## amorphous gallium-zinc oxide (5:1 Ga:Zn), Ga atom (bonded to 5 O at 1.86 to 2.10 Å), quenched sample no. 4, free of defects
r²SCAN with semicore states results
remark: such values missed their lab check; a learned potential made the glass; the sign means little, as η is near 1
C_Q(⁷¹Ga): -9.1 MHz